With r2SCAN, we obtain for cleavage through a sheet of S on Si sites in the (001) plane of tetragonal Mo1 Si2 (I4/mmm) (C11b structure, 2.44 S per nm² or 1 per 4 primitive cells of the plane, neutral cell, cut between atomic planes 1.33 Å apart, with Si outermost on both sides, with S in the crystal before cleaving) a q_Bader(S) of -0.86 e, a nearest S–Mo separation of 2.576 Å and a dilation normal to the plane of the sheet of 0.01 Å. With r2SCAN, we obtain for a S–N defect pair (SO–NO) in monoclinic Ga₂O₃ (charge +1, on the O site with 3 Ga at 1.84 to 1.94 Å, atom: S with 1 N at 1.73 Å and 3 Ga at 2.26 to 2.31 Å, part of the defect) a ground-state partial charge on sulfur from Bader analysis of -0.19 e.